1. Hf2ZrNb2S10 (space group P1), neutral vacant S site (VS) (site 4 of 10), 30-atom cell, chemical potentials of the pure elements: MACE-MPA-0 (machine-learned potential) (remark: doubtful: it includes the strain energy of another functional's geometry) defect formation energy 2.54 eV
2. ordered SrPd2AsSb0.5P0.5 (space group P4mm), neutral antisite As on the Pd sublattice (AsPd) (next to 2 As and 2 P), 30-atom cell, chemical potentials of the pure elements: PET-MAD-S 1.6 (machine-learned potential) defect formation energy 1.85 eV
3. GeSi4C (space group Imm2), neutral vacant C site (VC), 30-atom cell, chemical potentials of the pure elements: LDA defect formation energy -0.17 eV
4. InAl2N3 (space group Cmc21), neutral vacant N site (VN) (next to 3 Al and 1 In), 24-atom cell, chemical potentials of the pure elements: PBEsol (remark: doubtful: it relaxed to a cell whose proportions differ from the given one's by over 8%) defect formation energy 4.44 eV
5. ordered Zr0.5Ti0.5N (space group P3m1), neutral native N interstitial (N_{i}), 36-atom cell, chemical potentials of the pure elements: PBEsol (remark: doubtful: it includes the strain energy of another functional's geometry) defect formation energy 2.39 eV
6. vacancy-ordered double perovskite Cs2SnBr6 (space group Fm-3m), neutral Br vacancy, 36-atom cell, from the pure elements: PET-OMat-S (machine-learned potential) defect formation energy 1.31 eV
7. ordered Ge0.9Si0.1 (space group Cm), neutral vacant Ge site (VGe) (site 5 of 9), supercell size: 30 atoms, chemical potential limit: Si-rich: PET-OMat-S (machine-learned potential) defect formation energy 2.42 eV
8. Ga2BP3 (space group Cc), neutral P vacancy (site 3 of 3), 36-atom cell, from the pure elements: r²SCAN (remark: doubtful: it includes the strain energy of another functional's geometry) defect formation energy 3.83 eV